Simulation summary

Ca2N2Br (C2/c), +1% biaxial strain in the (010) plane, other dimensions held; DFT-r2SCAN; average nearest-neighbor distance ⟨d_NN⟩ 2.035 Å; minimum first-shell distance around Ca 2.242 Å; longest Ca–neighbour distance in the first coordination sphere 2.735 Å
Mg2RhIn (Cmcm), +3.6% shear strain between [001] and [010]; DFT-r2SCAN; average nearest-neighbor distance ⟨d_NN⟩ 2.800 Å; minimum first-shell distance around Mg 2.782 Å; longest Mg–neighbour distance in the first coordination sphere 3.064 Å
N7Nb2Ti3V2 (R3m, #160), +2.25% biaxial strain in the (0001) plane, other dimensions held; DFT-r2SCAN; average nearest-neighbor distance ⟨d_NN⟩ 2.138 Å; minimum first-shell distance around V 2.081 Å; longest V–neighbour distance in the first coordination sphere 2.149 Å
Co7CuNbTa3 (P3m1, #156), +4.5% shear strain between [1-100] and [0001]; DFT-PBEsol; average nearest-neighbor distance ⟨d_NN⟩ 2.450 Å; minimum first-shell distance around Nb 2.693 Å; longest Nb–neighbour distance in the first coordination sphere 2.927 Å
CuF6Tc (R-3, #148), on the lattice of TcAgF6; DFT-r2SCAN; average nearest-neighbor distance ⟨d_NN⟩ 1.944 Å; avg. NN distance at the Cu site (6 neighbors) 2.121 Å
HfTi4C5 (R-3m), +3% uniaxial strain along [11-20], other dimensions held; DFT-r2SCAN; average nearest-neighbor distance ⟨d_NN⟩ 2.192 Å; minimum first-shell distance around Ti 2.183 Å; longest Ti–neighbour distance in the first coordination sphere 2.222 Å
Ge3Pt4Si (Pmm2, #25), on the lattice of Sn4SiGe3; DFT-r2SCAN; average nearest-neighbor distance ⟨d_NN⟩ 2.538 Å; avg. NN distance at the Pt site (4 neighbors) 2.563 Å
Mo2RuTi2 (I4/mmm, #139), +2.4% uniaxial strain along [100], other dimensions held; DFT-r2SCAN; average nearest-neighbor distance ⟨d_NN⟩ 2.683 Å; minimum first-shell distance around Ru 2.693 Å; longest Ru–neighbour distance in the first coordination sphere 2.693 Å
Zr2InN (R3m), on the lattice of Ti2InN; DFT-r2SCAN; average nearest-neighbor distance ⟨d_NN⟩ 2.344 Å; avg. NN distance at the Zr site (3 neighbors) 2.163 Å
O8Pd4Sr (R-3m, #166), +3% biaxial strain in the (0001) plane, other dimensions held; DFT-r2SCAN; average nearest-neighbor distance ⟨d_NN⟩ 2.106 Å; minimum first-shell distance around Pd 2.047 Å; longest Pd–neighbour distance in the first coordination sphere 2.180 Å
Ta5W3 (R32), +2% uniaxial strain along [0001], other dimensions held; DFT-r2SCAN; average nearest-neighbor distance ⟨d_NN⟩ 2.691 Å; minimum first-shell distance around W 2.618 Å; longest W–neighbour distance in the first coordination sphere 3.264 Å
Sr3Sc2O6 (I4/mmm), +4.5% shear strain between [100] and [001]; DFT-r2SCAN; average nearest-neighbor distance ⟨d_NN⟩ 2.137 Å; minimum first-shell distance around Sc 1.959 Å; longest Sc–neighbour distance in the first coordination sphere 2.078 Å
Ni2Co3 (I4/mmm), on the lattice of Rh2Co3; DFT-PBEsol; average nearest-neighbor distance ⟨d_NN⟩ 2.519 Å; avg. NN distance at the Ni site (12 neighbors) 2.563 Å
CaBi2TiO6 (P-6m2), on the lattice of CaBi2HfO6; DFT-HSE06; average nearest-neighbor distance ⟨d_NN⟩ 2.112 Å; avg. NN distance at the Ti site (5 neighbors) 2.030 Å
MgCo6GaC2 (Fm-3m), +3% uniaxial strain along [111], other dimensions held; DFT-PBEsol; average nearest-neighbor distance ⟨d_NN⟩ 2.021 Å; minimum first-shell distance around Co 1.870 Å; longest Co–neighbour distance in the first coordination sphere 1.873 Å
MgPb3S3Se (R3m, #160), +4.5% biaxial strain in the (0001) plane, other dimensions held; DFT-r2SCAN; average nearest-neighbor distance ⟨d_NN⟩ 2.973 Å; minimum first-shell distance around S 2.821 Å; longest S–neighbour distance in the first coordination sphere 3.086 Å
HfSiO4 (I41/amd), +1.5% uniaxial strain along [110], other dimensions held; DFT-r2SCAN; average nearest-neighbor distance ⟨d_NN⟩ 1.711 Å; minimum first-shell distance around Hf 2.124 Å; longest Hf–neighbour distance in the first coordination sphere 2.259 Å
Al2B2BiInSb4 (Imm2, #44), +1.5% shear strain between [001] and [100]; DFT-r2SCAN; average nearest-neighbor distance ⟨d_NN⟩ 2.466 Å; minimum first-shell distance around Bi 2.699 Å; longest Bi–neighbour distance in the first coordination sphere 2.827 Å
GeLaNi2 (Cmcm, #63), +1.6% biaxial strain in the (001) plane, other dimensions held; DFT-r2SCAN; average nearest-neighbor distance ⟨d_NN⟩ 2.576 Å; minimum first-shell distance around Ge 2.384 Å; longest Ge–neighbour distance in the first coordination sphere 2.507 Å
Pb2IrO4 (P4/mmm), on the lattice of Ba2IrO4; DFT-r2SCAN; average nearest-neighbor distance ⟨d_NN⟩ 2.176 Å; avg. NN distance at the Pb site (8 neighbors) 2.821 Å
keatite (SiO2) (P43212), -4.5% uniaxial strain along [110], other dimensions held; DFT-PBEsol; average nearest-neighbor distance ⟨d_NN⟩ 1.604 Å; minimum first-shell distance around O 1.598 Å; longest O–neighbour distance in the first coordination sphere 1.614 Å
PtReS2Se2 (Cm, #8), on the lattice of TaPtS2Se2; r²SCAN+D3(BJ); average nearest-neighbor distance ⟨d_NN⟩ 2.392 Å; avg. NN distance at the Re site (8 neighbors) 2.590 Å
P2Ti2W (P4/mbm, #127), on the lattice of Ti2WB2; DFT-PBEsol; average nearest-neighbor distance ⟨d_NN⟩ 2.286 Å; average distance from the P site to the atoms in its nearest-neighbour shell 2.217 Å
HfSiSe (P4/nmm), +2% biaxial strain in the (100) plane, other dimensions held; DFT-r2SCAN; average nearest-neighbor distance ⟨d_NN⟩ 2.708 Å; minimum first-shell distance around Si 2.575 Å; longest Si–neighbour distance in the first coordination sphere 2.798 Å
AsIn (P6_3mc, #186), on the lattice of InSb; DFT-r2SCAN; average nearest-neighbor distance ⟨d_NN⟩ 2.833 Å; avg. NN distance at the As site (4 neighbors) 2.839 Å
C20H19NO4 (P-1, #2), -3.6% biaxial strain in the (010) plane, other dimensions held; rVV10; average nearest-neighbor distance ⟨d_NN⟩ 1.156 Å; minimum first-shell distance around N 1.028 Å; longest N–neighbour distance in the first coordination sphere 1.028 Å
PtS4W (R-3m, #166), on the lattice of PtWSe4; r²SCAN+rVV10; average nearest-neighbor distance ⟨d_NN⟩ 2.433 Å; avg. NN distance at the S site (3 neighbors) 2.433 Å
BiFO (R-3m, #166), on the lattice of HoOF; DFT-PBEsol; average nearest-neighbor distance ⟨d_NN⟩ 2.275 Å; avg. NN distance at the Bi site (8 neighbors) 2.329 Å
CaGaAl (P63/mmc), on the lattice of CaGaSn; DFT-PBEsol; average nearest-neighbor distance ⟨d_NN⟩ 2.830 Å; avg. NN distance at the Al site (3 neighbors) 2.578 Å
Pt3Si3Ti2Zr (P3m1, #156), +2% biaxial strain in the (0001) plane, other dimensions held; DFT-HSE06; average nearest-neighbor distance ⟨d_NN⟩ 2.546 Å; minimum first-shell distance around Ti 2.521 Å; longest Ti–neighbour distance in the first coordination sphere 2.601 Å
F6GeLiRb (P312, #149), +3% biaxial strain in the (11-20) plane, other dimensions held; DFT-HSE06; average nearest-neighbor distance ⟨d_NN⟩ 1.957 Å; minimum first-shell distance around Li 2.059 Å; longest Li–neighbour distance in the first coordination sphere 2.111 Å
Al2Cu4MgMn (P4/mmm, #123), on the lattice of MgMnCu4Zn2; DFT-r2SCAN; average nearest-neighbor distance ⟨d_NN⟩ 2.565 Å; average distance from the Al site to the atoms in its nearest-neighbour shell 2.688 Å